First-principles data

- hafnium silicate (HfSiO4) in I41/amd, no. 141, Zn at the Hf position (Zn(Hf)), charge -1, spin 1/2, about Cs symmetry, nucleus: O with 1 Si at 1.67 Å and 1 Hf at 2.16 Å, with the most spin: r2SCAN on HSE06 geometries (remark: this charge is never the stable one; in a test radical the isotropic part was over 25% off the all-electron value) isotropic ¹⁷O hyperfine coupling a -80.1 MHz, axial ¹⁷O hyperfine coupling b (A∥ = a + 2b) -97.3 MHz
- zinc-blende gallium arsenide in F-43m, no. 216, defect pair of H in an interstitial position and Cu at the Ga position (H(i)–Cu(Ga)), trigonal C_3v center, charge q = -1: RPBE at r2SCAN's lattice bond length H-As (at the defect, 64-site cell, one k-point) 1.552 Å
- polar o-Hf0.5Zr0.5O2(001) (space group Pca2_1) between ZrN(001) electrodes in short circuit, 8 cation planes thick, ordered alloy, rock-salt ZrN strained to fit the film, abrupt single-domain model, polarization counted from cubic fluorite, polarized from bottom to top, with one O moved from the film's outermost layer into the electrode at the bottom interface, one per 53 Å², neutral cell, planes counted from the interface that the polarization points away from: r2SCAN+rVV10 (remark: not checked against measurements; the defect may be spread over several sites) out-of-plane polar cation-anion offset in cation plane 2 0.37 Å, out-of-plane polar cation-anion offset in cation plane 3 0.30 Å, out-of-plane polar cation-anion offset in cation plane 4 0.30 Å, out-of-plane polar cation-anion offset in cation plane 5 0.31 Å, out-of-plane polar cation-anion offset in cation plane 6 0.30 Å, out-of-plane polar cation-anion offset in cation plane 7 0.30 Å
- bare monoclinic HfO2(001), C atom (bonded to H and 2 O, and to O of the surface) of intact adsorbed HCOOH, coverage 0.95 per nm²: PBEsol ΔSCF on r2SCAN+rVV10 geometries (remark: not checked against measurements; the surface is metastable, as it has a lower form; at best metastable, as a reacted form is lower; a bond of the surface opens) core-level C 1s binding-energy shift (relative to C bonded to H and 2 O in gaseous HCOOH) -0.52 eV
- saturated AlN(10-10) with one Al–OH bond per topmost Al and one N–H bond per topmost N, band of the symmetric C-H stretch of CH3 bonded to N (5 modes per cell) at the reacting site after the step O-H* + Hf(NMe2)4 → O-Hf(NMe2)3* + HNMe2, cell area 0.9 nm²: PBEsol (remark: not checked against measurements; the product may have lower forms; rough, from few k-points) infrared intensity (per cell, summed over both in-plane directions) 1100 km/mol
- 3C-SiC in F-43m, interstitial Si, 3C polytype, charge 0, C2v symmetry, local vibrational mode: the 3rd highest of 4, mostly of atoms other than the defect's Si, in a phonon gap: RPBE at r2SCAN's lattice (remark: its lab check passed, but had no case like this) harmonic wavenumber 685 cm-1
- an O vacancy near the interface of amorphous Y2O3 on amorphous SiO2, 4.3 Å into the amorphous Y2O3 from interface 1, at a site bonded to 3 Y: TASK (remark: one site in one model; the same calculation in HSE06 missed its lab check) transition level above valence band of amorphous Y2O3 (+1/0) 4.08 eV
- clean (111) surface of iridium, band of the torsion of CH3 bonded to N (mixed with the skeletal bend at Ti bonded to three Ir and three N; 5 modes per cell) at the reacting site after the step Ti(NMe2)4 → Ti(NMe2)3* + NMe2*, cell area 1.0 nm²: PBEsol (remark: such values missed their lab check in r2SCAN+rVV10; the product may have lower forms) harmonic wavenumber (intensity-weighted mean) 320 cm-1